Computed values

clean W(110) surface, reaction SiH2I2 → SiHI* + H* + I* (in which further bonds part too), surface cell area 1.13 nm²; r2SCAN+rVV10 (remark: not checked against measurements; other bonds change too); reaction energy (from the separated reactants to the adsorbed products) -5.45 eV
otherwise clean Si (001)-2×1 surface with +1.5% in-plane lattice strain, reaction SiH2* → SiH* + H* (decomposition of an adsorbed fragment; the group's H moves to a surface Si atom that is bonded to its site) bridging neighbouring atoms of two dimers in one row (Si and Si), 2.44 nm² supercell; RPBE//r2SCAN+rVV10 (remark: not checked against measurements; a bare dimer is flat rather than buckled in some state; on this stretched face a flat dimer may be lower); reaction energy (to the product, at the best site found) -0.49 eV
clean Mo(110) surface, reaction InMe3 → InMe2* + Me* (InMe3 = trimethylindium) at a full inhibitor layer of (dimethylamino)trimethylsilane (bound by SiMe3(NMe2) → SiC5H14N* + ½ H2; 2.0 per nm²), surface cell area 1.54 nm²; optB88-vdW//r2SCAN+rVV10 (remark: not checked against measurements; other bonds change too; the inhibitors move aside, over an unknown barrier); reaction energy (from the separated reactants to the adsorbed products) -1.80 eV
elementary step SiF2(CH3)2* + * → SiF(CH3)2* + F* on Ru(0001); optB88-vdW//rev-vdW-DF2 (remark: not checked against measurements); reaction energy (each species adsorbed separately) 0.47 eV
amorphous HfO2 with 6.7 OH/nm², reaction O-H* + RuO4 → O-RuO3(OH)*, surface cell area 1.19 nm²; optB88-vdW//r2SCAN+rVV10 (remark: not checked against measurements; one patch of a glass that a learned potential made); reaction energy (from the separated reactants to the adsorbed products) 0.06 eV
the reaction SiClF2* → SiF2* + Cl* on Si-terminated C49-TiSi2(021) (axes a < c < b); RPBE//rev-vdW-DF2 (remark: not checked against measurements); reaction energy (each species adsorbed separately) -0.30 eV
the reaction CH2CHCH2* → CH2CHCH* + H* on Rh(211); optB88-vdW//rev-vdW-DF2 (remark: not checked against measurements); reaction energy (each species adsorbed separately) 0.36 eV
reaction MoH(Cp)* → MoH* + (Cp)* on Mo/N-terminated β-Mo2N(001); RPBE//rev-vdW-DF2 (remark: this method puts whole depositions too far uphill); reaction energy (each species adsorbed separately) 1.45 eV
methylated amorphous SiO2 as a model for SiOCH, with 2.8 Si–CH3 nm⁻² and 1.4 OH nm⁻², reaction O-H* + CoCp2 → O-Co(C5H5)* + CpH (CoCp2 = bis(cyclopentadienyl)cobalt) at a full inhibitor layer of bis(dimethylamino)dimethylsilane (bound by SiMe2(NMe2)2 + H* → SiC4H12N* + C2H7N; 0.7 per nm²), surface cell area 1.45 nm²; r2SCAN+rVV10 (remark: not checked against measurements; one patch of a glass that a learned potential made; the slab may have a lower form); reaction energy (from the separated reactants to the adsorbed products) 0.19 eV; reaction energy (from the separated reactants to the separated products) 1.49 eV
amorphous Si3N4 with surface densities of 4.3 NH2 and 4.3 NH per nm², reaction NH2* + HCOOH → O2CH* + NH3, surface cell area 1.16 nm²; HSE06-D3(BJ)//r2SCAN+rVV10 (remark: not checked against measurements; its edge-sharing tetrahedra may be unusually reactive; one patch of a glass that a learned potential made; the slab has a lower form); reaction energy (from the separated reactants to the adsorbed products) -0.69 eV; reaction energy (from the separated reactants to the separated products) -0.42 eV; reaction energy (from the separated reactants to the separated products, with the surface annealed) -0.55 eV; desorption energy of the gaseous product 0.28 eV
CH2CH* → CH2* + CH* on Ni(111); RPBE//rev-vdW-DF2 (remark: not checked against measurements); reaction energy (each species adsorbed separately) 0.11 eV
reaction of adsorbed hfac with adsorbed NH3 to give adsorbed Hhfac and adsorbed NH2 on Cu(111), Hhfac: hexafluoroacetylacetone (enol), hfac: hexafluoroacetylacetonate; RPBE//rev-vdW-DF2 (remark: not checked against measurements); reaction energy (each species adsorbed separately) 0.33 eV
the reaction N2H4* → 2 NH2* on N-terminated ε-TaN(10-11); optB88-vdW//rev-vdW-DF2 (remark: not checked against measurements); reaction energy (each species adsorbed separately) -3.88 eV
reaction tmm* → CH2C(CH)CH2* + H* on Al-terminated RuAl(100), tmm: trimethylenemethane; optB88-vdW//rev-vdW-DF2 (remark: not checked against measurements); reaction energy (each species adsorbed separately) 0.68 eV
bond cleavage in adsorbed SiIN(C(CH3)(NCH(CH3)2))(CH(CH3)2) yielding the adsorbates iPr-amd and SiI on silicon-terminated NiSi2(111), iPr-amd: N,N'-diisopropylacetamidinate; optB88-vdW//rev-vdW-DF2 (remark: not checked against measurements); reaction energy (each species adsorbed separately) -0.10 eV
the reaction SiH3OC(CH3)(CHC(CH3)(O))* → SiH2OC(CH3)(CHC(CH3)(O))* + H* on Ni/Si-terminated NiSi(111); optB88-vdW//rev-vdW-DF2 (remark: not checked against measurements; a lower, chelated state may have been missed); reaction energy (each species adsorbed separately) -1.03 eV
the reaction SiOC(CH3)(CHC(CH3)(O))* → acac* + Si* on Ir(211), acac: acetylacetonate; rev-vdW-DF2 (remark: not checked against measurements); reaction energy (each species adsorbed separately) 0.21 eV
AlH(N(CH3)3)* → Al(N(CH3)3)* + H* on the Al/Rh-terminated RhAl(110) surface; RPBE//rev-vdW-DF2 (remark: this method puts whole depositions too far uphill); reaction energy (each species adsorbed separately) -0.23 eV
splitting of chemisorbed SiH3Br into adsorbed SiH3 and a bromine adatom on Si-terminated NbSi2(10-12); optB88-vdW//rev-vdW-DF2 (remark: not checked against measurements); reaction energy (each species adsorbed separately) -0.84 eV
H-terminated Si(110) except at the reaction site, reaction Ge2H5* → GeH* + GeH4(g) (elimination from an adsorbed fragment; the group's GeH3 leaves with one of its own H atoms) at two bonded surface atoms (Ge-Ge2H5 and Ge-H), 1.25 nm² supercell; RPBE//r2SCAN+rVV10 (remark: not checked against measurements); reaction energy (to the separated products) 1.06 eV
splitting of chemisorbed HCN into adsorbed CN and a hydrogen adatom on Si-terminated Mo5Si3(110); RPBE//rev-vdW-DF2 (remark: not checked against measurements); reaction energy (each species adsorbed separately) -0.36 eV
I atom transfer from adsorbed SiI2CH3 to the Si-terminated (112) surface of tetragonal MoSi2, leaving SiICH3*; optB88-vdW//rev-vdW-DF2 (remark: not checked against measurements); reaction energy (each species adsorbed separately) -0.34 eV
amorphous Ta2O5 with 4.7 OH per nm², reaction Hf(OiPr)4 → Hf(OiPr)3* + OiPr* (Hf(OiPr)4 = tetraisopropoxohafnium), 1.27 nm² cell; optB88-vdW//r2SCAN+rVV10 (remark: not checked against measurements; one patch of a glass that a learned potential made; the slab has a lower form); reaction energy (from the separated reactants to the adsorbed products) -3.22 eV
step Cu(CH3C(O)CHC(CH2)O)* → Cu* + CH3C(O)CHC(CH2)O* on the Al-terminated θ-CuAl2(001) surface; r2SCAN+rVV10//rev-vdW-DF2 (remark: this method puts whole depositions too far uphill; the surface itself rearranges); reaction energy (each species adsorbed separately) -0.97 eV
the reaction HCl* + O* → OH* + Cl* on Co(0001); RPBE//rev-vdW-DF2 (remark: not checked against measurements); reaction energy (each species adsorbed separately) -1.33 eV
the reaction HCHO* → HCO* + H* on Pt(111); r2SCAN+rVV10//rev-vdW-DF2 (remark: not checked against measurements); reaction energy (each species adsorbed separately) -0.68 eV
AlN (10-10) surface, NH2:Al = 1:1 and H:N = 1:1 in the top layer, NH2 on Al and H on N, reaction N-H* + N-AlMeCl* → (N)2AlCl* + CH4 (later ligand exchange; following N-H* + AlMe2Cl → N-AlMeCl* + CH4; the grafted Al is bonded to one N and one NH2 of the surface), 0.93 nm² supercell; HSE06-D3(BJ)//r2SCAN+rVV10 (remark: not checked against measurements; may be largely strain); reaction energy (to the separated products) 0.70 eV; reaction energy (to the adsorbed products, before desorption) 0.51 eV; desorption energy of the gaseous product 0.19 eV
clean Ge(001)-(2×1) apart from the reaction site, reaction SiH2* → SiH* + H* (decomposition of an adsorbed fragment; the group's H moves to a surface Ge atom that is two bonds from its site) bridging the two atoms of one dimer (Ge and Sn), 2.56 nm² supercell; rev-vdW-DF2//r2SCAN+rVV10 (remark: not checked against measurements; the surface rearranged as it relaxed); reaction energy 0.50 eV
the reaction CCN* → C2* + N* on Al/Ni-terminated NiAl(110); RPBE//rev-vdW-DF2 (remark: not checked against measurements); reaction energy (each species adsorbed separately) 0.33 eV
bond cleavage in adsorbed SiI2N(C(CH3)(NCH(CH3)2))(CH(CH3)2) yielding the adsorbates iPr-amd and SiI2 on silicon-terminated CoSi2(111), iPr-amd: N,N'-diisopropylacetamidinate; r2SCAN+rVV10//rev-vdW-DF2 (remark: not checked against measurements); reaction energy (each species adsorbed separately) -0.42 eV
TaF5(a) + H(a) → TaF4(a) + HF(a) on TaSi2(10-12) (Si-terminated); optB88-vdW//rev-vdW-DF2 (remark: this method puts whole depositions too far uphill); reaction energy (each species adsorbed separately) 1.05 eV
reaction SiCl* + H* → HCl* + Si* on Ru/Si-terminated CsCl-type RuSi(110); optB88-vdW//rev-vdW-DF2 (remark: not checked against measurements); reaction energy (each species adsorbed separately) 1.44 eV